Simulation summary

## triclinic Rb$_2$Al$_2$Se$_3$S (#1)
r2SCAN meta-GGA results
electronic permittivity by r2SCAN: 3.65

## orthorhombic Li$_5$Lu$_5$Mg$_2$O$_{12}$ (#22)
DD-RSH-CAM with spin-orbit coupling results
computed excess of the least direct gap over the band gap by DD-RSH-CAM: 0.00 eV

## tetragonal Sr$_2$MnCrO$_6$ (#139)
r2SCAN+U results
formation energy: -2.6 eV/atom

## tetragonal LiMnFe$_2$O$_4$ (#119)
r2SCAN meta-GGA results
density: 5.16 g/cm³
cohesive energy: 4.92 eV/atom
states at Fermi level: 0.438 per eV per atom